The reaction RuCpEt(CO)2 → Ru(C5H5)(CO)2* + Et* (RuCpEt(CO)2 = dicarbonyl(cyclopentadienyl)(ethyl)ruthenium) at a full inhibitor layer of butanethiol (bound by BuSH → C4H9S* + ½ H2; 5.6 per nm²) on clean TiN(100) surface (lateral cell area: 1.78 nm²) was studied in optB88-vdW//r²SCAN+rVV10 (remark: not checked against measurements; from a constrained structure, not a true saddle; its electronic state is in doubt; the reference layer relaxed to a lower form), where its barrier height measured from the adsorbed state equals 5.68 eV. The reaction MoCl5 → MoCl5* (in which the surface's Si-Si bond parts) on Si(100)-(2×1) surface with one NH₂ and one H per dimer and all NH₂ groups aligned on one side of the row (lateral cell area: 1.18 nm²) was studied in rev-vdW-DF2//r²SCAN+rVV10 (remark: r2SCAN+rVV10 missed its lab check on barriers; includes a rearrangement of the surface; the adsorbed molecule has a nearly broken bond), where its barrier height measured from the adsorbed state equals 1.52 eV. The reaction MoOCl4 → MoOCl4* (with its Mo=O added across a bond of the surface's Si, which opens) on a-SiO₂ (F coverage: 4.1 nm⁻²) (lateral cell area: 1.45 nm²) was studied in HSE06-D3(BJ)//r²SCAN+rVV10 (remark: r2SCAN+rVV10 missed its lab check on barriers; a higher saddle may lie on the way; one patch of a glass that a learned potential made; the slab has a lower form), where its barrier height measured from the adsorbed state equals 1.62 eV and its ETS relative to the separated reactants equals 0.74 eV. The reaction Ru(dmpd)2 → C14H21Ru* + H* (by C-H scission; Ru(dmpd)2 = bis(2,4-dimethylpentadienyl)ruthenium) on bare copper(111) (lateral cell area: 1.48 nm²) was studied in optB88-vdW//r²SCAN+rVV10 (remark: r2SCAN+rVV10 missed its lab check on barriers), where its barrier height measured from the adsorbed state equals 1.38 eV and its ETS relative to the separated reactants equals 0.37 eV. The reaction Mo(CO)3(cht·H)* + H2 → Mo(CO)2(cht·H)(H2)* + CO on amorphous WO3 with 4.1 OH per nm² (a model of tungsten's native oxide), carrying the product of O-H* + Mo(cht)(CO)3 → O-Mo(CO)3(cht·H)* (lateral cell area: 1.46 nm²) was studied in optB88-vdW//r²SCAN+rVV10 (remark: not checked against measurements; one patch of a glass that a learned potential made; the precursor's own reaction is doubtful), where its barrier height measured from the adsorbed state equals 1.44 eV, its ETS relative to the separated reactants equals 1.30 eV and its energy of the separated products relative to the separated reactants equals 0.94 eV. Within r²SCAN+rVV10, the reaction Ru(tmm)(CO)2* + H2 → RuH(CO)2(tmm·H)* (and then RuC6H8O2 leaves to the gas) on amorphous HfO2 with 6.7 OH per nm², carrying the product of Ru(tmm)(CO)3 → Ru(tmm)(CO)2* + CO (lateral cell area: 1.19 nm²) (remark: not checked against measurements; one patch of a glass that a learned potential made) is found to have a barrier height measured from the adsorbed state of 0.75 eV, an ETS relative to the separated reactants of 0.62 eV, a reaction energy to the adsorbed products relative to the separated reactants (annealed surface) of -0.72 eV, an annealed-surface reaction energy, separated reactants to separated products of 0.10 eV and a by-product desorption energy of 0.82 eV. The reaction C5H14NSi* → CH2* + C4H12NSi* at a full inhibitor layer of (dimethylamino)trimethylsilane (bound by SiMe3(NMe2) → SiC5H14N* + ½ H2; 1.9 per nm²) on bare ruthenium(0001) (lateral cell area: 1.57 nm²) was studied in rev-vdW-DF2//r²SCAN+rVV10 (remark: r2SCAN+rVV10 missed its lab check on layers' densities and losses; a lower path may exist), where its activation energy barrier equals 0.23 eV. The reaction N-H* + Mn(iPr-amd)2 → N-Mn(iPr-amd)* + HiPr-amd (Mn(iPr-amd)2 = bis(N,N'-diisopropylacetamidinato)manganese) on amorphous Si₃N₄ with surface densities of 4.3 NH₂ and 4.3 NH per nm² (lateral cell area: 2.33 nm²) was studied in rev-vdW-DF2//r²SCAN+rVV10 (remark: r2SCAN+rVV10 missed its lab check on barriers; a higher saddle may lie on the way; its edge-sharing tetrahedra may be unusually reactive; one patch of a glass that a learned potential made; the adsorbed molecule has a nearly broken bond; the slab has a lower form), where its barrier height measured from the adsorbed state equals 0.13 eV. The reaction C2H5O* + H2 → EtOH + H* at a full inhibitor layer of ethanol (bound by EtOH → C2H5O* + H*; 5.1 per nm²) on clean (001) surface of C54-type TiSi₂ (lateral cell area: 1.57 nm²) was studied in optB88-vdW//r²SCAN+rVV10 (remark: r2SCAN+rVV10 missed its lab check on layers' densities and losses; the reference surface relaxed to a lower form; the slab has a lower form; the surface rearranged as it relaxed), where its barrier height measured from the adsorbed state equals 0.94 eV and its ETS relative to the separated reactants equals 0.87 eV. Within r²SCAN+rVV10, the reaction butanal → butanal* (bound by its C and its O, with one of the surface's OH pulled off it and onto the C in the product's settled form) on OH-terminated amorphous Al₂O₃ (7.2 OH nm⁻²) (lateral cell area: 1.11 nm²) (remark: this method missed its lab check on barriers; includes a surface proton's move; one patch of a glass that a learned potential made; the slab has a lower form) is found to have a barrier height measured from the adsorbed state of 1.43 eV.